Simulation summary

crystal, symmetry, method, G-modulus [GPa], Young modulus [GPa], measured
Zr5Te, "C2/m, #12", r2SCAN, 29, 79, -
Ho2NiSi3, "Fmmm, #69", r2SCAN, 81, 198, -
ScAl2Ge, "P4/mmm, #123", r2SCAN+rVV10, 48, 121, -
Cs2MgBr4, "I4/mmm, #139", r2SCAN+rVV10, 7, 19, -
CoAsP, P21/c, r2SCAN, 122, 292, -
AcNi2, "Fd-3m, #227", r2SCAN, 24, 67, -
VMo, "Cmmm, #65", r2SCAN, 75, 203, -
kesterite Cu2BeSnSe4, -, r2SCAN+rVV10, 31, 81, -
BiSc4Se3, Pmmm, r2SCAN+rVV10, 45, 113, -
Hf3C2O, "C2/m, #12", r2SCAN+rVV10, 165, 401, -
Sc4ZrO, "C2/c, #15", r2SCAN, 48, 120, -
LaMg3Ag2, "P6/mmm, #191", r2SCAN+rVV10, 21, 57, -
Rb2MgBr4, "I4/mmm, #139", r2SCAN+rVV10, 9, 24, -
LaCoGe3, I4mm, r2SCAN+rVV10, 62, 155, -
NaTaSb2, "R-3m, #166", r2SCAN+rVV10, 14, 38, -
LaMgPdSi2, I-4m2, r2SCAN+rVV10, 66, 162, -
Y6GaSi2, "Immm, #71", r2SCAN, 40, 99, -
scandium orthoaluminate, "Pm-3m, #221", r2SCAN, 147, 362, "ScAlO3 (perovskite, Pnma): shear modulus 140 GPa (isotropic aggregate)"
BaHf4N6, "P2_1/m, #11", r2SCAN, 54, 144, -
Sr2NbO4, I4/mmm, r2SCAN, 69, 178, -
holmium scandium oxide, "Pnma, #62", r2SCAN+rVV10, 92, 237, -
cobalt monoarsenide, "Pnma, #62", PBEsol, 90, 232, -
Pt7In, "Fm-3m, #225", r2SCAN, 55, 154, -
Ag4TeSe5, "P1, #1", r2SCAN, 8, 20, -
ferrous oxide, "C2/c, #15", r2SCAN+U, 62, 166, "FeO (cubic, Fm-3m): shear modulus 46.8 GPa (single crystal, isotropic average from single-crystal constants, nonstoichiometric wüstite, zero-pressure value of linear fit, GHz ultrasonic interferometry)"
FeCrTeO6, "P4_2nm, #102", r2SCAN+U, 108, 277, -
Ni2Si3, "Pnma, #62", r2SCAN, 86, 216, -
Ac4Pt3Te, Amm2, r2SCAN, 22, 59, -
Zr6N, P-3m1, r2SCAN, 50, 131, -
Cr7OsN16, "Pm, #6", r2SCAN, 194, 461, -
Fe5Pt6Ge, "Immm, #71", r2SCAN, 81, 215, -
scandium sesquitelluride, "Fddd, #70", r2SCAN, 26, 64, -